DFT results

At the DFT-LDA level, AlAs2K2Na(010) surface (Ibam) (22.7 Å thick layer) shows an ionization potential of 2.22 eV.

According to DFT-LDA, an isolated sheet of boron nitride has a length of lattice vector a of 2.491 Å, a mean nearest-neighbor separation of 1.438 Å, a thickness between the outermost atoms of 0.000 Å and an average distance between B and its 3 nearest neighbours of 1.438 Å.

At the GGA-PBE level, a substitutional vanadium impurity at the W site (site 2 of 2) in ordered W0.75Mo0.25Se2 (Imm2) (1 in every 6 substituted) (remark: doubtful: the moment doesn't fit the electron count, so bands are partly filled on this k-mesh) shows a total magnetization of the cell of 0.652 Bohr magnetons and a maximum local spin moment of 0.508 Bohr magnetons.

According to GGA-PBE, a neutral vacancy on the Ge sublattice (site 1 of 3) in ordered Si0.5Ge1.5N2O (P1) (30-site supercell) (remark: doubtful: the moment doesn't fit the electron count, so bands are partly filled on this k-mesh) has a total magnetization of the cell of 2.992 Bohr magnetons and a maximum local spin moment of 0.593 Bohr magnetons.

According to r²SCAN, a neutral vacancy on the In sublattice in rock-salt indium monophosphide (Fm-3m) (32-site supercell) has an average displacement of first-nearest-neighbor atoms away from the defect site of 0.147 Å and a maximum atomic displacement in the host lattice of 0.147 Å.

According to r²SCAN, ordered In0.5Al0.5Sb(11-20) surface (P3m1) (4.5 Å thick layer) has a surface energy σ of 0.42 J/m2.

At the MACE-MPA-0 (machine-learned potential) level, C3GeSi4Sn2 (Cm) (remark: doubtful: it relaxed to a cell whose proportions differ from the given one's by over 8%) shows a Hill-averaged shear modulus GH of 37.29 GPa, a Young's modulus (Voigt–Reuss–Hill average) of 98.52 GPa, a maximum zone-centre vibrational frequency of the computational cell of 611.5 cm-1, a mixing enthalpy with respect to Cm SnGe2Si2 and Cm SnC2Si2 of -50.91 meV atom⁻¹, a polycrystalline Poisson's ratio ν (Hill average) of 0.321 and an aggregate compressional wave velocity VP of 5.474 km s⁻¹.

According to GGA-PBE, the (010) surface of CoCuSi2 (Pmn21) (15.6 Å film) has a surface energy σ of 1.69 J/m2.

According to r2SCAN+rVV10, SSeW (Pm) has a length of lattice vector a of 5.604 Å, a b-axis length of 3.238 Å, a cell length c of 12.87 Å, a D_calc of 8.386 g cm⁻³, a mean nearest-neighbor separation of 2.449 Å and a lattice angle β of the conventional cell of 90.00 degrees.

At the HSE level, Ta2Fe2BiSb (P-4m2) (remark: doubtful: the run may have ended in a false, metastable or unconverged electronic or spin state) shows a calculated band gap Eg of 1.64 eV.

At the GGA-PBE level, a (101)-cut slab of titanium(IV) oxide (thickness ~10 Å, Se replacing the outermost O atoms) shows an electron affinity χ of 5.43 eV.

At the GGA-PBE level, a substitutional Ir impurity at the Pt site in pyrite-type platinum diantimonide (1 in every 8 substituted) shows a ΔE_sub of 0.61 eV.